Calculated properties

According to PBEsol, Al2AsIn2P2Sb in Pm has a hole effective mass mh* harmonically averaged over directions of 0.139 m₀.
According to mBJ, LuO3Y in P3m1 (superlattice with 1/1 periodicity) has a hole effective mass mh* harmonically averaged over directions of 1.152 m₀.
At the PBE+D3(BJ) level, GaIn3S2Se2 in P3m1 shows a hole effective mass mh* harmonically averaged over directions of 0.225 m₀.
At the GFN1-xTB (tight binding) level, Mo2S4Se3TeW2 in Pm (superlattice with 2/2 periodicity) (remark: doubtful: it relaxed to a cell whose proportions differ from the given one's by over 8%) shows a hole effective mass mh* harmonically averaged over directions of 2.026 m₀.
At the PBE level, AlAs2GaIn2P2 in Pm (superlattice with 1/1 periodicity) shows a hole effective mass mh* harmonically averaged over directions of 0.084 m₀.
According to PBE, AgBiCs2 in Cmcm has a hole effective mass mh* harmonically averaged over directions of 1.512 m₀.
According to PBEsol, BiF2LaTe2 in P3m1 (superlattice with 1/1 periodicity) has a hole effective mass mh* harmonically averaged over directions of 0.920 m₀, a Hill-averaged shear modulus GH of 11.96 GPa, a Hill Young's modulus EH of 33.08 GPa, a Γ-point frequency of the computational cell's topmost phonon branch of 222.0 1/cm and a Poisson's ratio (Voigt–Reuss–Hill average) of 0.383.
At the PBEsol level, Ga2InO6Sc in R3 (superlattice with 2/2 periodicity) (remark: doubtful) shows a hole effective mass mh* harmonically averaged over directions of 2.583 m₀.
According to rVV10, PbSSeSn in Pmn21 (superlattice with 4/4 periodicity) has a hole effective mass mh* harmonically averaged over directions of 0.258 m₀.
According to r2SCAN, HgPbMg2Se4 in P3m1 (1 + 1 superlattice) has a hole effective mass mh* harmonically averaged over directions of 0.346 m₀.
At the PBE level, Hf2O8SnZr in Cmmm (superlattice with 1/1 periodicity) shows a hole effective mass mh* harmonically averaged over directions of 1.882 m₀.
According to vdW-DF-cx, Br6CdCs2Mg in P-3m1 (superlattice with 1/1 periodicity) (remark: doubtful) has a hole effective mass mh* harmonically averaged over directions of 1.278 m₀.
At the LDA level, MoS2Se2W in P-6m2 (superlattice with 2/2 periodicity) shows a hole effective mass mh* harmonically averaged over directions of 0.749 m₀.
According to revPBE, InN2Sc in P3m1 (superlattice with 2/2 periodicity) has a hole effective mass mh* harmonically averaged over directions of 0.593 m₀.
According to revPBE+D3(BJ), strontium selenite (SrSeO3) in P21/m has a hole effective mass mh* harmonically averaged over directions of 1.940 m₀.
At the r2SCAN level, Th2N2BrCl in P4mm (1 + 1 superlattice) (remark: doubtful) shows a hole effective mass mh* harmonically averaged over directions of 1.069 m₀.
According to LDA, CdMgP4Si2 in I-4 has a hole effective mass mh* harmonically averaged over directions of 0.341 m₀.
According to PBE, AlAsInP in Pmm2 has a hole effective mass mh* harmonically averaged over directions of 0.166 m₀.
According to LDA, Sn2TeS3 in C2 (remark: doubtful) has a hole effective mass mh* harmonically averaged over directions of 1.001 m₀.
According to LDA, germanium(IV) sulfide (GeS2) in Ibam has a hole effective mass mh* harmonically averaged over directions of 1.478 m₀.
According to PBEsol, Cd3SSeTe in Pmm2 (superlattice with 2/2 periodicity) has a hole effective mass mh* harmonically averaged over directions of 0.233 m₀.
At the r2SCAN level, C2CsKPt in P2/m (superlattice with 1/1 periodicity) shows a hole effective mass mh* harmonically averaged over directions of 0.404 m₀.
At the PBEsol level, rock-salt BaTe in Fm-3m shows a hole effective mass mh* harmonically averaged over directions of 0.350 m₀.
According to LDA, CdCs2F6Pb in R-3m (superlattice with 2/2 periodicity) has a hole effective mass mh* harmonically averaged over directions of 1.524 m₀.
According to PBEsol, Ba2O6SnTi in P4/mmm (remark: doubtful) has a hole effective mass mh* harmonically averaged over directions of 1.100 m₀.
According to PBE, AgCsO in Cmcm has a hole effective mass mh* harmonically averaged over directions of 0.776 m₀.
At the PBE level, aluminium nitride (AlN) shows a hole effective mass mh* harmonically averaged over directions of 0.658 m₀.
At the PBE level, HgS2Zn in R3m shows a hole effective mass mh* harmonically averaged over directions of 0.147 m₀.
At the GLLB-SC level, AlGaAs2 in P3m1 (1 + 1 superlattice) shows a hole effective mass mh* harmonically averaged over directions of 0.214 m₀.
At the PBE level, CaCsTe3Y in Cmcm shows a hole effective mass mh* harmonically averaged over directions of 0.994 m₀.
According to revPBE, cubic hafnium dioxide in Fm-3m has a hole effective mass mh* harmonically averaged over directions of 0.721 m₀.
At the GLLB-SC level, CdTe2Zn in P3m1 (superlattice with 3/3 periodicity) shows a hole effective mass mh* harmonically averaged over directions of 0.253 m₀.